First-principles data

| Crystal | Method | Remark | Log10 of the forward rate constant in s⁻¹ (200 °C, per site at unit coverages) | Log10 of the forward rate constant in s⁻¹ (300 °C, per site at unit coverages) | Log10 of the forward rate constant in s⁻¹ (400 °C, per site at unit coverages) |
|---|---|---|---|---|---|
| reaction 2 NH* → NH2* + N* on Hf/N-terminated HfN(100) | harmonic transition-state theory on optB88-vdW//rev-vdW-DF2 | the same calculation in rev-vdW-DF2 missed its lab check on barriers; the program warned about an electronic state; a lower minimum lies just before the saddle | 3.9 | 5.3 | 6.2 |